## tetragonal Cu2LaO4 [I41/a]
MACE-MPA-0 (machine-learned potential) results
Voigt–Reuss–Hill shear modulus: 45.19 GPa
E_VRH: 122.0 GPa
elastic stiffness c11: 176.6 GPa
elastic stiffness c12: 98.37 GPa
elastic stiffness c13: 100.3 GPa
elastic stiffness c33: 303.9 GPa

## tetragonal HgPb3Te4 [P4/mmm]
GGA-PBEsol results
Voigt–Reuss–Hill shear modulus: 18.22 GPa
E_VRH: 48.25 GPa
elastic stiffness c11: 69.87 GPa
elastic stiffness c12: 47.48 GPa
elastic stiffness c13: 21.69 GPa
elastic stiffness c33: 90.61 GPa

## rhombohedral ZnFr4P2 [R-3m]
PET-MAD-S 1.6 (machine-learned potential) results
Voigt–Reuss–Hill shear modulus: 7.16 GPa
E_VRH: 18.79 GPa
elastic stiffness c11: 28.63 GPa
elastic stiffness c12: 14.07 GPa
elastic stiffness c13: 8.01 GPa
elastic stiffness c33: 32.26 GPa

## trigonal Pt2CoTi2Si4 [P-3m1]
MACE-MPA-0 (machine-learned potential) results
Voigt–Reuss–Hill shear modulus: 45.88 GPa
E_VRH: 126.3 GPa
elastic stiffness c11: 232.6 GPa
elastic stiffness c12: 133.7 GPa
elastic stiffness c13: 143.4 GPa
elastic stiffness c33: 228.1 GPa

## tetragonal Mn3Nb2V [I4/mmm]
MACE-MPA-0 (machine-learned potential) results
Voigt–Reuss–Hill shear modulus: 77.20 GPa
E_VRH: 209.0 GPa
elastic stiffness c11: 333.2 GPa
elastic stiffness c12: 213.8 GPa
elastic stiffness c13: 164.8 GPa
elastic stiffness c33: 388.9 GPa

## rhombohedral AlSc3Se3S3 [R3]
MACE-MPA-0 (machine-learned potential) results
Voigt–Reuss–Hill shear modulus: 33.91 GPa
E_VRH: 87.96 GPa
elastic stiffness c11: 112.9 GPa
elastic stiffness c12: 51.16 GPa
elastic stiffness c13: 50.51 GPa
elastic stiffness c33: 120.0 GPa

## rhombohedral CsBiSe2 [R-3m]
GGA-PBEsol results
Voigt–Reuss–Hill shear modulus: 19.15 GPa
E_VRH: 48.56 GPa
elastic stiffness c11: 59.99 GPa
elastic stiffness c12: 16.59 GPa
elastic stiffness c13: 24.59 GPa

## RbAuTeSe2 [C2/c], on the lattice of CsAuTeSe2
r²SCAN results
Voigt–Reuss–Hill shear modulus: 4.07 GPa
E_VRH: 10.43 GPa
Voigt-Reuss-Hill Poisson ratio ν_VRH: 0.282
polycrystalline P-wave velocity: 1.585 km s⁻¹
polycrystalline transverse sound velocity: 0.873 km s⁻¹

## cubic Ag3SO4F [P-43m]
SevenNet-0 (machine-learned potential) results
Voigt–Reuss–Hill shear modulus: 2.25 GPa
E_VRH: 6.67 GPa
elastic stiffness c11: 53.72 GPa
elastic stiffness c12: 52.83 GPa
elastic stiffness c44: 5.57 GPa
Voigt-Reuss-Hill Poisson ratio ν_VRH: 0.479

## tetragonal Ga3PAs2 [I-4m2]
PET-OMat-S (machine-learned potential) results
Voigt–Reuss–Hill shear modulus: 40.49 GPa
E_VRH: 100.3 GPa
elastic stiffness c11: 125.9 GPa
elastic stiffness c12: 21.14 GPa
elastic stiffness c13: 44.66 GPa
elastic stiffness c33: 102.3 GPa

## tetragonal ordered Hf0.5Ti1.5N [P4mm]
PET-OMat-S (machine-learned potential) results
Voigt–Reuss–Hill shear modulus: 108.4 GPa
E_VRH: 268.7 GPa
elastic stiffness c11: 329.3 GPa
elastic stiffness c12: 113.6 GPa
elastic stiffness c13: 109.7 GPa
elastic stiffness c33: 239.4 GPa

## tetragonal Co3Nb [I4/mmm]
PET-OMat-S (machine-learned potential) results
Voigt–Reuss–Hill shear modulus: 96.93 GPa
E_VRH: 249.2 GPa
elastic stiffness c11: 283.3 GPa
elastic stiffness c12: 157.2 GPa
elastic stiffness c13: 149.1 GPa
elastic stiffness c33: 265.6 GPa

## trigonal Nb2LiNaTe4 [P-3m1], fixed NaLiNb2Se4 cell
PET-OMat-S (machine-learned potential) results
Voigt–Reuss–Hill shear modulus: 48.41 GPa
E_VRH: 128.7 GPa
elastic stiffness c11: 173.1 GPa
elastic stiffness c12: 102.2 GPa
elastic stiffness c13: 104.5 GPa
elastic stiffness c33: 165.4 GPa

## trigonal RuHfCl6 [P-31m]
rev-vdW-DF2 results
Voigt–Reuss–Hill shear modulus: 8.80 GPa
E_VRH: 22.19 GPa
elastic stiffness c11: 22.16 GPa
elastic stiffness c12: 5.31 GPa
elastic stiffness c13: 6.61 GPa

## tetragonal PdNiSi [P4/nmm]
MACE-MPA-0 (machine-learned potential) results
Voigt–Reuss–Hill shear modulus: 48.56 GPa
E_VRH: 131.7 GPa
elastic stiffness c11: 227.1 GPa
elastic stiffness c12: 128.2 GPa
elastic stiffness c13: 109.1 GPa
elastic stiffness c33: 226.0 GPa

## orthorhombic CaBa3Te2Se2 [Ima2]
PET-MAD-S 1.6 (machine-learned potential) results
Voigt–Reuss–Hill shear modulus: 21.93 GPa
E_VRH: 54.95 GPa
highest Γ-point phonon frequency of the simulation cell: 166.8 1/cm
relative energy vs. Cmmm ordering: -37.13 meV/atom
Voigt-Reuss-Hill Poisson ratio ν_VRH: 0.253
polycrystalline P-wave velocity: 3.704 km s⁻¹